Calculated properties

Q: What does DFT-HSE06 give for Ga2SeS in P2/m?
A: The computed bandgap is 2.1 eV.

When unstrained CoTiO3 (R-3) is measured, the band gap is 2.28 eV.
Task: estimate the DFT-r2SCAN result for orthorhombic CoTiO₃ in Pnma, orthorhombic (on the lattice of MnTiO3).
Answer: computed bandgap 1.0 eV

Q: What does DFT-HSE06 give for tetragonal CaZnGa₃ in I4̄m2, tetragonal?
A: The computed bandgap is 0.0 eV.

Task: estimate the HSEsol result for NiPtF6 in P312.
Answer: computed bandgap 3.9 eV

Q: What does LDA+U give for orthorhombic MgVO₃ in Cmcm, orthorhombic (-1% biaxial strain in the (010) plane)?
A: The computed bandgap is 2.7 eV.

Q: What does DFT-HSE06 give for Pb4Al6O12Te in I-43m?
A: The computed bandgap is 3.2 eV.

Task: estimate the HSEsol result for trigonal Cr₂Ga₂Se₅ in P3̄m1, trigonal.
Answer: computed bandgap 0.0 eV

Q: What does GW (G0W0 from PBEsol) give for CSe2 in Pbcn (at 6 GPa)?
A: The computed bandgap is 1.8 eV.

Task: estimate the r2SCAN-L result for tetragonal W₃Si₂ in P4/mbm, tetragonal (-2% biaxial strain in the (001) plane).
Answer: computed bandgap 0.0 eV

Task: estimate the DFT-HSE06 result for PdS2F6 in P-1.
Answer: computed bandgap 3.5 eV

Q: What does r2SCANh give for Sc4Ag4Te7Se in R3m?
A: The computed bandgap is 1.2 eV.

Task: estimate the DFT-HSE06 result for orthorhombic Ir₂Co₃PtAl₂ in Pmmm, orthorhombic (-0.5% biaxial strain in the (001) plane).
Answer: computed bandgap 0.0 eV

Task: estimate the HSE06+D3(BJ) result for trigonal NbPt₃S₄Se₄ in P3m1, trigonal (at 1 GPa).
Answer: computed bandgap 0.0 eV

Q: What does DFT-HSE06 give for orthorhombic Hg₂Cd₃Se₄Te in Imm2, orthorhombic?
A: The computed bandgap is 0.6 eV.

Q: What does B3LYP give for rhombohedral CdLa₂MnO₆ in R3̄, rhombohedral (on the lattice of MgLa2MnO6)?
A: The computed bandgap is 4.3 eV.

Q: What does PBEsol+DMFT give for monoclinic Ni₈SbP₂ in C2/m, monoclinic?
A: The computed bandgap is 0.0 eV.

Task: estimate the r2SCAN+rVV10 result for MgZrCoRh in P-42m (on the lattice of MgZrRuRh).
Answer: computed bandgap 0.0 eV

Task: estimate the DFT-PBEsol result for rhombohedral ZrSiC₂ in R3m, rhombohedral.
Answer: computed bandgap 0.5 eV

Task: estimate the DD-PBE0 result for rhombohedral KB₂AsO₆ in R3̄, rhombohedral.
Answer: computed bandgap 7.4 eV

Q: What does DFT-HSE06 give for orthorhombic Rb₂AgAuCl₅F in Fmm2, orthorhombic?
A: The computed bandgap is 1.9 eV.

Q: What does PBEsol0 give for monoclinic B₂PAs in Cm, monoclinic?
A: The computed bandgap is 2.3 eV.

Task: estimate the DFT-r2SCAN result for Na2AlH5 in P4/mmm (+1.2% biaxial strain in the (110) plane).
Answer: computed bandgap 2.4 eV

Q: What does DFT (LDA) give for monoclinic MgAgScSe₃ in Cm, monoclinic?
A: The computed bandgap is 1.6 eV.

Q: What does HSE06@PBE give for monoclinic GeSi₁₃ in Cm, monoclinic (+1.6% uniaxial strain along [010], other dimensions held)?
A: The computed bandgap is 1.0 eV.